DFT results

[GFN1-xTB (tight binding)] zinc-blende Si0.5Ge0.5: Hill-averaged shear modulus GH = 38.81 GPa, Young's modulus E in the Hill approximation = 99.55 GPa, total-energy difference E − E_P3m1 = -3.60 meV/atom
[r2SCAN] H4NF-I: average electron effective mass = 0.63 m₀
[GFN1-xTB (tight binding)] B2PN (P-4m2), (001) biaxial strain, ε = -2.4% (remark: doubtful): average electron effective mass = 0.62 m₀
[PBE] MnSr2O3 (Immm): calculated density = 5.101 g/cm3, average nearest-neighbor distance ⟨dNN⟩ = 2.153 angstrom, lattice parameter a = 3.628 angstrom, cell length b = 3.916 angstrom, unit cell dimension c = 12.75 angstrom, ⟨dNN⟩ (Mn site, 4-fold coordination) = 1.962 angstrom